Calculated properties

cobalt contact on germanium (001) / r2SCAN with HSE06 band edges / electron Schottky barrier 0.53 eV / hole Schottky barrier 0.13 eV [experiment: Co on Ge: Schottky barrier for electrons 0.5 eV (300 K, n-type)]
MgPdF6 (11-20)/tetragonal germanium dioxide (100) junction / r2SCAN+rVV10 / work of separation (WoS) 0.62 J/m² / shortest interatomic distance across the interface 2.00 Å / dipole potential step across the interface -0.26 eV
Im-3m Fe(100) on I-42m Ag2ZnSnS4(001) / r2SCAN+rVV10 with HSE06 band edges (remark: this method failed a lab check: a barrier's change between two metals on one substrate) / electron Schottky barrier -0.33 eV / hole Schottky barrier 1.66 eV
Mg2La contact on gallium nitride (000-1) / r2SCAN with HSE06 band edges (remark: this method failed its lab check) / electron Schottky barrier 0.35 eV / hole Schottky barrier 2.80 eV